Computed values

We ran DFT (PBE) on PbSnNi₃S₂ (space group R3̄m) (biaxially strained by +3% in the (0001) plane) and found that its strain perpendicular to the (0001) plane is -3.081 %.
When MoWS₄ (space group P3̄m1) (biaxially strained by -3% in the (0001) plane) is calculated with PBE+D3(BJ), the strain perpendicular to the (0001) plane is 1.037 %.
We ran DFT (LDA) on HgCdSSe (space group P3m1) (biaxially strained by -1% in the (0001) plane) and found that its strain perpendicular to the (0001) plane is 0.973 %.
We ran DFT (PBE) on Zn₃Cd₂Mg₂O₇ (space group R3m) (biaxially strained by +2.4% in the (0001) plane) and found that its strain perpendicular to the (0001) plane is -1.725 %.
We ran DFT (PBEsol) on IrCoSr₃O₆ (space group R3̄c) (biaxially strained by +3% in the (0001) plane) and found that its strain perpendicular to the (0001) plane is -1.623 %.
When CoRu₃Mo₃ (space group R3m) (biaxially strained by -1.5% in the (0001) plane) is calculated with DFT (PBEsol), the strain perpendicular to the (0001) plane is 0.931 %.
When ZnMgSe₂ (space group P3m1) (biaxially strained by +1.6% in the (0001) plane) is calculated with DFT (PBE), the strain perpendicular to the (0001) plane is -1.149 %.
When Zn₃Ni₄La₂Ge₃ (space group P6/mmm) (biaxially strained by +2.4% in the (0001) plane) is calculated with DFT (PBEsol), the strain perpendicular to the (0001) plane is -2.206 %.
We ran DFT (PBEsol) on In₂Zn₂O₅ (space group P6₃/mmc) (biaxially strained by +1% in the (0001) plane) and found that its strain perpendicular to the (0001) plane is -0.853 %.
When HfVS4 (space group P-6m2) (+1.6% biaxial strain in the (0001) plane) is calculated with PBE+D3(BJ), the strain perpendicular to the (0001) plane is -0.810 %.
When MoW₂S₆ (space group P3m1) (biaxially strained by -3% in the (0001) plane) is calculated with r2SCAN+D3(BJ), the strain perpendicular to the (0001) plane is 1.579 %.
When MgCdS₂ (space group R3m) (biaxially strained by +1.5% in the (0001) plane) is calculated with DFT (PBE), the strain perpendicular to the (0001) plane is -1.181 %.